Simulation summary

According to PBEsol+D3(BJ), HSbS<sub>2</sub> (#12) (remark: doubtful) has a hole mass (harmonic mean over directions) of 0.495 m_e.
At the LAK level, Ga<sub>5</sub>Al<sub>3</sub>N<sub>7</sub>P (#156) shows a computed band gap of 0.00 eV.
At the hybrid DFT (HSE06) level, Ge5Sb3 (Pm-3m) shows a density of states within about 0.4 eV of the Fermi level of 0.479 states/eV per atom and a highest zone-centre vibration of the computed cell of 144.2 cm⁻¹.
According to LC-ωPBE, Ag2ScAlO4 (P-3m1) (1 + 1 superlattice) has a computed band gap of 8.50 eV.
According to DFT (PBEsol), InAlN2 (R-3m) (at 12 GPa) has a lowest optical phonon at the zone centre (negative if imaginary) of 205.0 cm⁻¹ and a lattice thermal conductivity across the c axis at 300 K of 21.38 W/(m K).
According to optB88-vdW, Hf2Sn (Cmmm) has a volume of 22.1 Å³/atom.
According to r2SCAN+D3(BJ)-ATM, CsAuF4 (Immm) has an energy of formation of -1.98 eV/atom.
At the DFT (PBEsol) level, Zr2Pt2GeSi (R3m) shows a bulk modulus of 164 GPa.
At the HSE03+SOC level, Lu<sub>2</sub>C (#164) shows a computed band gap of 0.00 eV.
According to r2SCAN+D3(BJ)-ATM, Sr<sub>2</sub>Ag<sub>4</sub>Ga<sub>2</sub>SnSi (#5) has an energy of formation of -0.30 eV/atom.
According to DFT (PBEsol), Ag2Al2SO3 (Pc) has a longitudinal speed of sound in a polycrystal of 4.795 km/s, a transverse speed of sound in a polycrystal of 2.092 km/s and an elastic Debye temperature of 289.8 K.
At the DFT (PBEsol) level, CdZn<sub>3</sub>Se<sub>3</sub>Te (#8) shows a volume of 25.1 Å³/atom.
At the DFT (PBEsol) level, FeMn<sub>2</sub>Pt (#123) (remark: doubtful) shows a lowest optical phonon at the zone centre (negative if imaginary) of 125.2 cm⁻¹.
At the DFT (r2SCAN) level, Ba2SrRuS6 (R-3) (remark: not the ground state; doubtful) shows an energy of formation of -1.37 eV/atom.
At the SevenNet-l3i5 (machine-learned potential) level, Ti<sub>3</sub>NbMoSi<sub>3</sub> (#99) shows a volume of 15.3 Å³/atom.
At the hybrid DFT (HSE06) level, BaSr<sub>2</sub>CaO<sub>4</sub> (#65) (-2.4% (001) biaxial strain, out-of-plane dimension fixed) shows a computed smallest direct gap of 4.223 eV.